Computed values

We ran rev-vdW-DF2 on solid Dy(thd)3(bipy) (molecular crystal, space group P-1, 2 formula units per primitive cell) (remark: this method missed its lab check on differences between like compounds; probably too high, as the crystal has no thermal expansion or disorder) and found that its Δ_subS at 298 K and 1 bar is 344 J/(mol K). When solid Fe(C11H16N)2 (molecular crystal, space group P21212, 2 formula units per primitive cell) is calculated with rev-vdW-DF2 (remark: this method missed its lab check on differences between like compounds; probably too high, as the crystal has no thermal expansion or disorder), the Δ_subS at 298 K and 1 bar is 230 J/(mol K). When solid Sr(C5Me5)2(thf)2 (molecular crystal, space group C2/c, 4 formula units per primitive cell) is calculated with rev-vdW-DF2 (remark: this method missed its lab check on differences between like compounds; probably too high, as the crystal has no thermal expansion or disorder), the Δ_subS at 298 K and 1 bar is 267 J/(mol K). When solid Re(C8H7)(CO)3 (C8H7 has SMILES C1=Cc2ccc[c-]2C1) (molecular crystal, space group P-1, 2 formula units per primitive cell) is calculated with rev-vdW-DF2 (remark: this method missed its lab check on differences between like compounds; probably too high, as the crystal has no thermal expansion or disorder; a very soft mode may overstate the entropy and pressure), the Δ_subS at 298 K and 1 bar is 224 J/(mol K).